F guest atoms at the symmetric (101̄3)[12̄10] tilt boundary of hcp Ru, on Ru sites, solute coverage 1.5 atoms/nm² by DFT (r2SCAN) -> shortest F-Ru distance 2.07 Å, Bader charge of the F solute -0.70 e, expansion normal to the boundary, relative to the clean one -0.02 Å
intermetallic RuTi (Pm3̄m, cubic), F at a vacancy trap on the Ti sublattice, 1 Ru and 4 Ti around F, after a single Ru atom has migrated from its regular site to one normally occupied by Ti by DFT (r2SCAN) -> shortest F-Ru distance 2.13 Å, shortest F-Ti distance 2.14 Å, distance of F from the nearest ideal Ru site (a vacated one) 1.13 Å